- Ga3AlP4 (space group P-43m), Nb on Ga's site, an ordered alloy: hybrid DFT (HSE06) nearest-neighbour distance dNN of Nb (neighbour: P), charge +2 2.39 angstrom, Nb off-site displacement, q = +2 0.03 angstrom, nearest-neighbour distance dNN of Nb (neighbour: P), charge +1 2.41 angstrom, Nb off-site displacement, q = +1 0.02 angstrom, nearest-neighbour distance dNN of Nb (neighbour: P), charge 0 2.44 angstrom, Nb off-site displacement, q = 0 0.01 angstrom